Simulation summary

## wurtzite GaN, Mo in an interstitial position, charge +1, spin 1/2, about C3v symmetry, nucleus: Mo with 6 N at 2.25 to 2.36 Å and 6 Ga at 2.30 to 2.69 Å, part of the defect and with the most spin
r²SCAN on HSE06 geometries results
remark: not checked against measurements
C$_Q$(⁹⁵Mo): -3.75 MHz

## bixbyite In$_2$O$_3$ [Ia-3], complex of Mo on the In site and Mg on the In site, charge +1, spin 1/2, on the In site with 6 O at a mean 2.18 Å and the In site with 6 O at a mean 2.19 Å, about C1 symmetry, nucleus: Mo with 6 O at 1.81 to 2.20 Å, part of the defect and with the most spin
hybrid DFT (HSE06) results
remark: not checked against measurements
C$_Q$(⁹⁵Mo): -4.43 MHz
quadrupole asymmetry parameter: 0.36